Computed values

Compound & Symmetry & System & Method & Remark & Result \\
\hline
NiAl & Pm-3m, cubic & (210) cleavage, split across an interplanar gap of 0.64 Å, exposing nickel on one face and aluminum on the opposite face & r²SCAN & r2SCAN probably overstates the clean faces' magnetism & max. atomic magnetic moment (rigid cleavage, fully separated) 0.35 Bohr magnetons \\
TaN & Fm-3m, cubic & unsupported (110) film with a thickness of 0.47 nm, made, thickness of 3 atomic planes & PBEsol on rescaled r2SCAN geometries & functionals differ widely on its moments & maximum magnetic moment per atomic site 0.00 Bohr magnetons \\
Al2Sc & Fd-3m, cubic & free-standing [110] nanowire (d = 0.46 nm), 5-atom Al3Sc2 repeat unit & RPBE on rescaled r2SCAN geometries & - & maximum magnetic moment per atomic site 0.22 Bohr magnetons; minimum atomic magnetic moment m_min (negative when opposite to the largest moment) 0.00 Bohr magnetons; signed sum of atomic magnetic moments in the 5-atom cell 0.44 Bohr magnetons \\
Ti & P63/mmc, hexagonal & unsupported (0001) film with a thickness of 1.39 nm, made, thickness of 6 atomic planes & RPBE on rescaled r2SCAN geometries & functionals differ widely on its moments & maximum magnetic moment per atomic site 0.70 Bohr magnetons; minimum atomic magnetic moment m_min (negative when opposite to the largest moment) -0.15 Bohr magnetons; signed sum of atomic magnetic moments in the 6-atom cell 1.14 Bohr magnetons \\